Computed values

DFT (PBE) run on SnZrGe2O8 [P-1] (remark: doubtful: the cell and its end members may not have kept one structure) finished: excess enthalpy over a mechanical mixture of P21/c SnGeO4 and P21/c ZrGeO4 = -3.433 meV/atom